DFT results

Task: estimate the DFT-PBEsol result for orthorhombic iron diselenide.
Answer: lowest zone-center optical phonon frequency (negative if imaginary) 149.4 cm^-1

Q: What does PET-OMAD-S (machine-learned potential) give for ordered AlP0.5As0.5 (R3m, rhombohedral)?
A: The lowest zone-center optical phonon frequency (negative if imaginary) is 81.31 cm^-1.

Q: What does SevenNet-l3i5 (machine-learned potential) give for RuCoPtNi (Pmmm, orthorhombic)?
A: The lowest zone-center optical phonon frequency (negative if imaginary) is 48.11 cm^-1.

Task: estimate the PET-OMat-S (machine-learned potential) result for Fe3CoNi2P3 (Amm2, orthorhombic).
Answer: lowest zone-center optical phonon frequency (negative if imaginary) 125.7 cm^-1

Q: What does PET-OMat-S (machine-learned potential) give for a 2D form of bismuth trisulfide (Bi2S3)?
A: The lowest zone-center optical phonon frequency (negative if imaginary) is 37.95 cm^-1.

Task: estimate the DFT-PBEsol result for Nb2VRe (P2/m, monoclinic) (+2% [010] uniaxial strain).
Answer: lowest zone-center optical phonon frequency (negative if imaginary) 151.5 cm^-1

Q: What does MACE-MPA-0 (machine-learned potential) give for B3SbP4 (P-4m2, tetragonal)?
A: The lowest zone-center optical phonon frequency (negative if imaginary) is -58.62 cm^-1.

Task: estimate the GFN1-xTB (tight binding) result for B3NP2 (Imm2, orthorhombic).
Answer: lowest zone-center optical phonon frequency (negative if imaginary) 265.9 cm^-1

Task: estimate the DFT-PBEsol result for LiTi2N3 (Cmcm, orthorhombic).
Answer: lowest zone-center optical phonon frequency (negative if imaginary) -293.7 cm^-1

Task: estimate the DFT-PBEsol result for SrGeCO (P3m1, trigonal).
Answer: lowest zone-center optical phonon frequency (negative if imaginary) 91.45 cm^-1

Task: estimate the DFT-PBEsol result for ordered InP0.5Sb0.5 (P3m1, trigonal).
Answer: lowest zone-center optical phonon frequency (negative if imaginary) 32.54 cm^-1

Task: estimate the DFT-PBEsol result for Sr2SnTiO6 (I4/m, tetragonal) ((100) in-plane biaxial strain of -1.5%).
Answer: lowest zone-center optical phonon frequency (negative if imaginary) -79.12 cm^-1, average high-frequency dielectric constant 4.949 and long-wavelength index of refraction (isotropic average) 2.224